DFT results

Compound & Space group & Case & Functional & Principal ¹³C hyperfine coupling constant of smallest magnitude [MHz] & ¹³C hyperfine principal value A$_{2}$ (intermediate in magnitude) [MHz] & Largest-magnitude principal component of the carbon-13 HFC tensor [MHz] & Part of the ¹³C hyperfine constant a$_{iso}$ due to core-electron spin polarization [MHz] \\
\hline
4H-SiC & P6$_{3}$mc, No. 186 & defect pair of the Si vacancy and an interstitial F atom (V$_{\mathrm{Si}}$–F$_{\mathrm{i}}$), 4H polytype, charge -1, spin 1, on the hexagonal site of Si, about Cs symmetry, nucleus: C with 3 Si at 1.81 to 1.83 Å, with the most spin, mean of 3 alike & HSE06 & 31.1 & 31.5 & 104 & -27.7 \\